DFT results

crystal  symmetry  functional  mean distance d_avg of the 4 nearest atoms from the N site [Å]
In₂AlNAs₂  No. 8  PBE  2.178
Ga₇AlN₃As₅  No. 8  PBEsol  2.064
Ga₂Al₂N₃As  No. 8  PBE  2.019
InGaNAs  No. 8  r2SCAN  2.188
In2GaAl2N5  Cm  PBE  2.033
Ga₂Al₃N₂As₃  No. 8  PBE  2.021
In₄Al₂N₅Sb  No. 8  r2SCAN  2.128
Mg₂N₂O₇  No. 12  PBEsol  1.444
InGa₂N₂As  No. 8  r2SCAN  2.079
Mn₂NCl  No. 6  PBEsol  1.851
Ga₃AlNAs₃  No. 8  PBE  2.091